Simulation summary

Compound, Space group, Method, Result
trigonal Al2As5Ga4Sb, P3m1, PET-OMat-S (machine-learned potential), G_H 33.57 GPa; Young's modulus (Voigt–Reuss–Hill average) 84.11 GPa; elastic stiffness coefficient c11 103.5 GPa; elastic stiffness coefficient c12 37.72 GPa; elastic stiffness coefficient c13 25.94 GPa; elastic stiffness coefficient c33 125.0 GPa
monoclinic CaI6MgRb2, Pm, rVV10, G_H 6.51 GPa; Young's modulus (Voigt–Reuss–Hill average) 17.18 GPa; Poisson's ratio (Voigt–Reuss–Hill average) 0.318; longitudinal sound velocity v_l (polycrystalline) 2.466 km/s; isotropic aggregate V_S 1.273 km/s
trigonal H6K2NaRh, P-3m1, MACE-MPA-0 (machine-learned potential), G_H 7.55 GPa; Young's modulus (Voigt–Reuss–Hill average) 19.14 GPa; elastic stiffness coefficient c11 29.79 GPa; elastic stiffness coefficient c12 8.88 GPa; elastic stiffness coefficient c13 1.16 GPa; elastic stiffness coefficient c33 41.57 GPa
monoclinic ordered CdI1.5Cl1.5, C2, N12, G_H 1.37 GPa; Young's modulus (Voigt–Reuss–Hill average) 3.26 GPa; maximum zone-centre vibrational frequency of the computational cell 265.1 cm⁻¹; Poisson's ratio (Voigt–Reuss–Hill average) 0.191; longitudinal sound velocity v_l (polycrystalline) 1.119 km/s; isotropic aggregate V_S 0.692 km/s